Calculated properties

Q: What does r2SCAN+rVV10 give for tetragonal Na2HgO2 (110) covered by hexagonal YB2 (10-11), fit 4 (remark: this method failed a lab check: work of separation)?
A: The work of separation (WoS) is 3.07 J m⁻².

Task: estimate the r2SCAN+rVV10 result for Fm-3m LaBi(100) on Pnma SrGd2O4(001) (remark: this method failed a lab check: work of separation).
Answer: work of separation (WoS) 1.08 J m⁻²

Task: estimate the r2SCAN+rVV10 result for tetragonal CuGaSe2 (110) covered by rhombohedral RbLuSe2 (10-11).
Answer: work of separation (WoS) 0.194 J m⁻², closest atomic contact across the interface 3.36 Å and interface dipole -0.734 eV

Q: What does r2SCAN+rVV10 give for cubic LaSb (100) covered by fcc Th (100)?
A: The work of separation (WoS) is 1.42 J m⁻², the closest atomic contact across the interface is 3.24 Å and the Φ(Th) − Φ(LaSb) is -0.612 eV.

Task: estimate the r2SCAN+rVV10 result for F-43m ZnTe(110) on R-3 Ba2BiSbO6(10-14).
Answer: work of separation (WoS) 0.527 J m⁻², closest atomic contact across the interface 1.96 Å and interface dipole 1.42 eV

Q: What does r2SCAN+rVV10 give for monoclinic SrAl4O7 (001) covered by cubic InSb (110)?
A: The work of separation (WoS) is 0.806 J m⁻², the closest atomic contact across the interface is 2.13 Å and the interface dipole is 0.258 eV.

Task: estimate the r2SCAN+rVV10 result for rhombohedral BaSnF6 (11-20) covered by hexagonal MoTe2 (0001).
Answer: work of separation (WoS) 0.240 J m⁻², closest atomic contact across the interface 3.20 Å and interface dipole -0.109 eV

Task: estimate the r2SCAN+rVV10 result for cubic HoTl (111) covered by rhombohedral Ti8C5 (0001).
Answer: work of separation (WoS) 2.92 J m⁻², closest atomic contact across the interface 2.28 Å and Φ(Ti8C5) − Φ(HoTl) 0.783 eV

Task: estimate the r2SCAN+rVV10 result for bcc W (110) covered by rutile IrO2 (100).
Answer: work of separation (WoS) 5.02 J m⁻², closest atomic contact across the interface 2.03 Å and Φ(IrO2) − Φ(W) 1.16 eV

Task: estimate the r2SCAN+rVV10 result for cubic SrF2 (111) covered by rhombohedral RbTbSe2 (0001).
Answer: work of separation (WoS) 0.214 J m⁻², closest atomic contact across the interface 3.06 Å and interface dipole -0.464 eV

Task: estimate the r2SCAN+rVV10 result for fcc Pd (100) covered by orthorhombic YGe3 (010), fit 3.
Answer: work of separation (WoS) 4.26 J m⁻², closest atomic contact across the interface 2.38 Å and Φ(YGe3) − Φ(Pd) -0.203 eV

Q: What does r2SCAN+rVV10 give for hexagonal WSe2 (0001) covered by tetragonal PrSF (001)?
A: The work of separation (WoS) is 0.301 J m⁻², the closest atomic contact across the interface is 3.60 Å and the interface dipole is 0.0514 eV.

Task: estimate the r2SCAN+rVV10 result for hexagonal TaB2 (10-11) covered by β′-TaRu (101), fit 3.
Answer: work of separation (WoS) 3.80 J m⁻², closest atomic contact across the interface 2.17 Å and Φ(TaRu) − Φ(TaB2) 0.118 eV

Task: estimate the r2SCAN+rVV10 result for rhombohedral GeSb2Te4 (0001) covered by trigonal NiTe2 (0001) (remark: this method failed a lab check: work of separation).
Answer: work of separation (WoS) 0.310 J m⁻²

Q: What does r2SCAN+rVV10 give for hexagonal Ti3Se4 (10-10) covered by fcc Pt (110), fit 2?
A: The work of separation (WoS) is 2.79 J m⁻², the closest atomic contact across the interface is 2.39 Å and the Φ(Pt) − Φ(Ti3Se4) is 1.84 eV.

Q: What does r2SCAN+rVV10 give for rhombohedral Bi2Te2S (0001) covered by monoclinic ZrS3 (001), fit 2?
A: The work of separation (WoS) is 0.295 J m⁻², the closest atomic contact across the interface is 3.73 Å and the interface dipole is -0.0229 eV.